{"formula": "amorphous Ga-Zn oxide (Ga:Zn = 5:1)", "case": "interstitial H (charge 0; as H on metal; nearest metals Zn at 1.9 Å, Ga at 2.2 Å, Ga at 2.8 Å, Ga at 2.9 Å and Ga at 3.0 Å)", "xc": "HSE06", "remark": "not checked against measurements; a learned potential made the glass", "formation energy of this charge state above the mean of its two neighbours, positive if never stable, hydride only at -1 [eV]": 2.30}